Simulation summary

Calculations on Ca3Ga9Al2 (space group Immm) with r2SCAN yield a formation energy from the elements of -0.38 eV per atom.

With r2SCAN+rVV10, we obtain for C28H26Si2 (space group P-1) a C11 of 18.2 GPa, a C12 of 8.7 GPa, a C13 of 11.1 GPa, a C22 of 12.8 GPa, a C23 of 3.8 GPa and a C33 of 17.0 GPa.

Calculations on La2Ni5B4 (space group C2/m) with r2SCAN yield a ρλ product along the least favorable axis of 39.2 ×10⁻¹⁶ Ω m².

Calculations on K2AgFeF6 (space group R-3) with r2SCAN+U shifted to the HSE06 gap yield a direct absorption edge (α = 1 μm⁻¹) of 3.73 eV, a calculated E_onset − Eg of 0.19 eV, a direct absorption edge (α = 10 μm⁻¹) of 3.92 eV, a direct optical absorption coefficient α at λ = 589 nm of 0.00 per μm and an ideal solar cell efficiency η (thickness L = 0.5 μm, direct absorption) of 0.5 %.